- Hf₄NbFe₅ [P4/mmm], no spin: BLYP near-Fermi-level density of states (DOS, window half-width ≈ 0.4 eV) 0.838 states/eV per atom
- Rb2VCl2Br4 [I4/mmm], spins parallel: PBEsol near-Fermi-level density of states (DOS, window half-width ≈ 0.4 eV) 0.437 states/eV per atom, spin polarization near E_F 98.23 %, highest spin moment of any atom 1.048 μB
- TaNb₂Co₂Al₇ [Cm], +1.5% uniaxial strain along [010]: LDA near-Fermi-level density of states (DOS, window half-width ≈ 0.4 eV) 0.677 states/eV per atom
- W₆Os₇ [R3̄m]: HSEsol near-Fermi-level density of states (DOS, window half-width ≈ 0.4 eV) 0.639 states/eV per atom
- MoW₃Te₈ [Cc]: HSE06+D3(BJ) near-Fermi-level density of states (DOS, window half-width ≈ 0.4 eV) 0.156 states/eV per atom
- WReS₂Te₂ [Cm]: r²SCAN+D3(BJ)-ATM near-Fermi-level density of states (DOS, window half-width ≈ 0.4 eV) 0.183 states/eV per atom
- Cu₄SiGeTe₆ [Cm], -2.4% biaxial strain in the (100) plane: HSE12s near-Fermi-level density of states (DOS, window half-width ≈ 0.4 eV) 0.092 states/eV per atom, energy difference ΔE with respect to the unstrained lattice 10.86 meV atom⁻¹, average in-plane stress (tensile positive) -2.763 GPa
- Ba4Sr6PdPt [Pmmm]: r2SCAN near-Fermi-level density of states (DOS, window half-width ≈ 0.4 eV) 0.942 states/eV per atom
- Hf₂Zr₂RuRh₃ [Pm], Amm2 order with 40% unlike pairs: HISS near-Fermi-level density of states (DOS, window half-width ≈ 0.4 eV) 0.311 states/eV per atom
- TiAu₄Zn₃ [P4/mmm]: r2SCAN near-Fermi-level density of states (DOS, window half-width ≈ 0.4 eV) 0.451 states/eV per atom
- As4SeS [P-3m1]: HSE06 near-Fermi-level density of states (DOS, window half-width ≈ 0.4 eV) 0.335 states/eV per atom
- brownmillerite Sr₂Fe₂O₅ [Pbcm], +1.6% uniaxial strain along [010]: PBEsol near-Fermi-level density of states (DOS, window half-width ≈ 0.4 eV) 0.438 states/eV per atom, spin polarization near E_F -37.44 %, highest spin moment of any atom 3.405 μB, energy difference ΔE with respect to the unstrained lattice 1.020 meV atom⁻¹, stress along the uniaxial loading direction (positive for tension) 1.651 GPa; vs measured: unstrained Sr2Fe2O5 (Pnma): ordered moment 4.5 μB (for Fe, 77 K)
- Ta2WVS8 [Imm2], at 1.5 GPa: rev-vdW-DF2 near-Fermi-level density of states (DOS, window half-width ≈ 0.4 eV) 0.568 states/eV per atom
- FeNi₂Al₃ [P4/mmm]: WC near-Fermi-level density of states (DOS, window half-width ≈ 0.4 eV) 0.577 states/eV per atom
- Ti2MnCdC [P4/mmm]: LDA near-Fermi-level density of states (DOS, window half-width ≈ 0.4 eV) 0.808 states/eV per atom
- Ir2Pd2CoNi3Si4 [Fmm2]: HSE06 near-Fermi-level density of states (DOS, window half-width ≈ 0.4 eV) 0.318 states/eV per atom
- ReMo₂PtTe₈ [P2/m]: LDA (VWN) near-Fermi-level density of states (DOS, window half-width ≈ 0.4 eV) 0.839 states/eV per atom
- Ba4Ir4Ga2SiGe [I4mm], on the lattice of Ca4Ir4Ga2SiGe: r2SCAN near-Fermi-level density of states (DOS, window half-width ≈ 0.4 eV) 0.491 states/eV per atom
- FeAu₂In [Pmmm], +3% uniaxial strain along [100]: PBEsol near-Fermi-level density of states (DOS, window half-width ≈ 0.4 eV) 0.751 states/eV per atom, highest spin moment of any atom 2.682 μB, energy difference ΔE with respect to the unstrained lattice 3.938 meV atom⁻¹, stress along the uniaxial loading direction (positive for tension) 2.470 GPa
- SrPdIn₃Ga [Cm], -1% uniaxial strain along [010]: r2SCAN near-Fermi-level density of states (DOS, window half-width ≈ 0.4 eV) 0.366 states/eV per atom
- NbW₃SSe₇ [P3m1], at 3 GPa: r²SCAN+D3(BJ) near-Fermi-level density of states (DOS, window half-width ≈ 0.4 eV) 0.212 states/eV per atom
- WCu₃ [Immm]: LDA near-Fermi-level density of states (DOS, window half-width ≈ 0.4 eV) 0.631 states/eV per atom
- CoPdZrSi2 [C2]: GAM near-Fermi-level density of states (DOS, window half-width ≈ 0.4 eV) 0.625 states/eV per atom
- C₁₂H₁₆NiO₂Te₈ [P1̄]: rVV10 near-Fermi-level density of states (DOS, window half-width ≈ 0.4 eV) 0.175 states/eV per atom
- Sn₃Ge₇Si₂ [Cm], +2% biaxial strain in the (010) plane, other dimensions held: PBEsol near-Fermi-level density of states (DOS, window half-width ≈ 0.4 eV) 0.167 states/eV per atom, energy difference ΔE with respect to the unstrained lattice 8.469 meV atom⁻¹, average in-plane stress (tensile positive) 2.687 GPa
- TaNb₁₁ [Immm], +1% biaxial strain in the (010) plane: BEEF-vdW near-Fermi-level density of states (DOS, window half-width ≈ 0.4 eV) 1.465 states/eV per atom
- Sr2Ni2SnSi3 [Cm]: r2SCAN near-Fermi-level density of states (DOS, window half-width ≈ 0.4 eV) 0.418 states/eV per atom
- Ba₂IrScO₆ [I4/mmm]: TM near-Fermi-level density of states (DOS, window half-width ≈ 0.4 eV) 0.354 states/eV per atom, spin polarization near E_F -49.73 %, highest spin moment of any atom 1.096 μB
- Co5Pb [Cmmm], no spin: mBEEF near-Fermi-level density of states (DOS, window half-width ≈ 0.4 eV) 1.685 states/eV per atom
- Al₃In₃P₂N₃Sb [Pmm2]: MS2 near-Fermi-level density of states (DOS, window half-width ≈ 0.4 eV) 0.234 states/eV per atom
- Ag₂SbF₈ [C2/m]: r²SCAN+D3(BJ) near-Fermi-level density of states (DOS, window half-width ≈ 0.4 eV) 0.251 states/eV per atom
- CoN₂ [P2₁/c], on the lattice of IrN2: PBEsol near-Fermi-level density of states (DOS, window half-width ≈ 0.4 eV) 0.562 states/eV per atom, spin polarization near E_F -22.34 %, highest spin moment of any atom 0.649 μB